DFT results

We ran PBEsol on HSE06 geometries on Zn on Ti's site in rutile TiO2 (P42/mnm) (charge -1, spin 1/2, about Cs symmetry, nucleus: Ti with 6 O at 1.85 to 2.09 Å, 2.09 Å from the atom with the most spin) (remark: this charge is never the stable one) and found that its ⁴⁷Ti Fermi contact term a_iso is 2.00 MHz, its ⁴⁷Ti anisotropic hyperfine coupling b (A∥ = a + 2b) is -0.19 MHz, its e²qQ/h of ⁴⁷Ti is -4.95 MHz and its N↑ − N↓ in the atom's Voronoi cell is -0.023 electrons. We ran rev-vdW-DF2 on the band of the bend of OH bonded to Si (mixed with the Si-O stretch of OH bonded to Si; motion of the slab's own bonds; the higher in wavenumber of 2 such; one mode per cell) at the reacting site after the step O-SiMe3* + [AlMe2(OiPr)]2 → O-Al2Me3(OiPr)2* + SiMe4 (earlier: SiMe3(NMe2) binds at O-H and loses NMe2 as HNMe2) on (101) surface of α-cristobalite SiO2 with 4.9 Q³ silanols/nm² (1.6 nm² surface cell) (remark: such values missed their lab check in r2SCAN+rVV10; the product may have lower forms) and found that its harmonic frequency is 950 cm^-1. When gaseous Ru(C10H16)(cod) (C10H16 has SMILES C=C[CH-]CCC(C)=C([CH2-])C) (from the crystal with space group Pbca, 8 formula units per primitive cell) is calculated with rev-vdW-DF2, the dipole moment is 1.12 D and the average Ru-C bond distance is 2.234 Å. When acetylacetone (enol) adsorbed on bare 4H-SiC(11-20) (coverage 0.93 per nm², reacted: split into C5H7O2 (on C and Si) and H (on C), 1 O-H bond opened and 1 C-C bond formed) is calculated with rev-vdW-DF2//r²SCAN+rVV10 (remark: the same calculation in r2SCAN+rVV10 missed its lab check; other products may be lower), the reactive adsorption energy relative to the gas-phase molecule (negative = exothermic) is -4.92 eV. We ran RPBE//r²SCAN+rVV10 on the reaction AsH2C(CH3)3(g) + Cl* → AsHC(CH3)3* + HCl(g) (exchange with a surface group; the molecule's H atom bonds to the surface group's Cl atom, and the rest of the molecule stays on the surface) at a surface Ga atom on otherwise uncovered (110) surface of GaAs (with an H-terminated As neighbour, 1.35 nm² supercell) (remark: not checked against measurements) and found that its adsorption energy of the reactant before it reacts (negative values mean binding) is -0.11 eV and its ΔE_rxn from the separated reactants to the separated products is 1.10 eV. When one impact of a neutral 25 eV Ne atom on restructured amorphous Si3N4 with fluorine and NH (θ_i = 0°, b = 1.77 Å from H at +0.7 Å and 1.30 Å from N at 0 Å relative to the top, T_slab = 0 K, depth positive below the host's top atom and negative above) is calculated with r²SCAN molecular dynamics (remark: one trajectory, not a mean; a learned potential made the glass), the potential energy change ΔV at 26.5 fs along the trajectory is 12.62 eV, the potential energy change ΔV at 36.4 fs along the trajectory is 11.11 eV, the potential energy change ΔV at 53.6 fs along the trajectory is 12.51 eV, the potential energy change ΔV at 70.6 fs along the trajectory is 10.38 eV, the potential energy change ΔV at 88.8 fs along the trajectory is 9.02 eV and the potential energy change ΔV at 106.4 fs along the trajectory is 9.77 eV. We ran RPBE//r²SCAN+rVV10 on the etch step (*Ge)(*GeH)2GeH + Cl2(g) → (*Ge)(*GeH)GeHCl + *GeHCl (Cl2 breaking the Ge-Ge chain bond) on H-terminated Ge(110) (one H per surface Ge atom) (cell area 1.36 nm²) (remark: not checked against measurements) and found that its reaction energy ΔE_r (product relative to isolated reactants) is -0.81 eV. When interstitial Li in amorphous W39Si23N38 (largest interstitial voids as initial sites, relaxed, arithmetic mean over sites) is calculated with DFT (r2SCAN) (remark: a learned potential made the glass), the Li Bader charge in the transition state for the lowest-barrier migration hop is 0.88 e, the volume of the Bader basin of Li at the easiest hop's saddle is 3.2 Å^3, the μ(Li) at the saddle point, lowest-barrier hop is 0 Bohr magnetons and the nearest-neighbor distance of Li at the saddle point of the lowest-barrier hop is 1.95 Å. When the overall reaction WF6(g) + 3 HCOOH(g) → W(s) + 3 CO2(g) + 6 HF(g) is calculated with rev-vdW-DF2 (remark: this method missed its lab check, putting depositions too far uphill), the reaction energy (electronic) is 2.80 eV, the Gibbs free energy of reaction at 200 °C and 1 bar partial pressure of each gas is -0.54 eV, the Gibbs free energy of reaction at 300 °C and 1 bar partial pressure of each gas is -1.20 eV and the Gibbs free energy of reaction at 400 °C and 1 bar partial pressure of each gas is -1.85 eV. When a Si dangling bond (backed by three Si, a centre of the Pb family) near the interface of interface between SiO2 and Si(001) (0.9 Å into the Si from interface 1, total charge 0, reaction: Si-H + HF → Si-F + H2) is calculated with DFT (r2SCAN) (remark: one path at one site in one model; not checked against measurements), the E_rel of the initial state (ref. charge-neutral passivated site alone and free HF) is -0.03 eV, the TS energy vs. isolated neutral passivated site + HF(g) is 1.38 eV, the energy of the final state with respect to the neutral passivated site alone and a free HF molecule is -0.86 eV and the reaction energy from isolated reactants to isolated products is -0.96 eV. When a Cl atom (in Cl2MoO; bonded to Mo, and to Cu of the surface; one of 2 alike) of the adsorbed product of the step MoO2Cl2 → MoOCl2* + O* on bare Cu(111) (coverage 1.14 per nm²) is calculated with r²SCAN ΔSCF on r²SCAN+rVV10 geometries (remark: its lab check passed, but had no case like this; not fully relaxed in its magnetic state; the product may have lower forms), the binding energy of the Cl 2p3/2 photoemission line (zero at the Fermi level, calibrated using one measured line) is 198.77 eV. When the Ti–B complex (TiMg–BMg) in MgO (charge state -1, Cs symmetry) is calculated with PBEsol at r²SCAN's lattice, the B–O bond length at the defect is 1.394 Å. When an O atom (bonded to 1 Ga and 3 Zn; to 1 Ga and 2 Zn without the defect; 3.83 Å from the defect) at an O vacancy holding one H (charge +1; as H on metal; the missing O was bonded to 2 Ga and 1 Zn; nearest metals Ga at 1.8 Å, Ga at 2.7 Å, Zn at 3.0 Å, Zn at 3.5 Å and Ga at 3.6 Å) in amorphous gallium zinc oxide with an atomic Ga:Zn ratio of 1:1 is calculated with DFT (r2SCAN) (remark: such values missed their lab check; a learned potential made the glass), the NQCC C_Q for ¹⁷O is 3.26 MHz and the quadrupolar asymmetry parameter η_Q is 0.24. When Pca2₁ Hf0.5Zr0.5O2 with 12.5% La on cation sites and 6.25% F on anion sites (no applied stress, random alloy modelled by one Hf14Zr14La4O60F4 SQS, single-domain, axis convention: 1 the longest axis, 3 parallel to P on the fluorite-referenced branch) is calculated with DFT (LDA) (remark: not checked against measurements), the piezoelectric coefficient d33 is -2.8 pm/V, the piezoelectric coefficient d31 is -1.6 pm/V, the piezoelectric coefficient d32 is -1.1 pm/V, the piezoelectric coefficient d15 is -1.0 pm/V, the piezoelectric coefficient d24 is 8.7 pm/V and the d33,f of a substrate-clamped film along the c axis is -3.75 pm/V. We ran ωB97M-V//ωB97X-D3(BJ) on the gas-phase ion-pair formation e⁻ + Pd(NH2)(hfac) → Pd(hfac)⁺ + NH2⁻ + e⁻ (hfac: hexafluoroacetylacetonato) (remark: not checked against measurements) and found that its thermodynamic threshold energy at 0 K is 10.17 eV. We ran DD-PBE0 on r²SCAN geometries on an extra La atom in borosilicate glass with four B to 15 Si (charge +1, Fermi level at mid-gap, mean over cells' lowest sites) (remark: not checked against measurements; the glass is a bond-switching model) and found that its solution energy relative to an isolated La atom is -5.49 eV.